- Heusler NbCo₂Al, -1.5% axial strain in the [001] direction: DFT-PBEsol calculated band gap 0.0 eV
- Hf₂BAs (Cmcm): DFT-PBEsol lowest optical phonon at the zone centre (negative if imaginary) 65.45 cm⁻¹
- Zn₆SnS₃Se₄ (Cm): DFT (LDA) (remark: doubtful) mean electron effective mass 0.40 electron masses
- BaCu₂S₄ (I4₁/a): DFT-r2SCAN formation energy -0.7 eV per atom